{"formula": "NiAl", "sg": "No. 221", "case": "random substitution of aluminum by niobium, starting from ferromagnetic order, with defects on 24% of aluminum positions, or 11.8 out of 100 sites in the crystal", "xc": "GGA-PBEsol", "typical Nb–Nb nearest-neighbor distance [Å]": 2.87, "typical interatomic distance from niobium to the closest aluminum atom [Å]": 2.86, "typical interatomic distance from niobium to the closest nickel atom [Å]": 2.53, "typical Al–Al nearest-neighbor distance [Å]": 2.82, "typical interatomic distance from aluminum to the closest nickel atom [Å]": 2.45, "typical Ni–Ni nearest-neighbor distance [Å]": 2.77}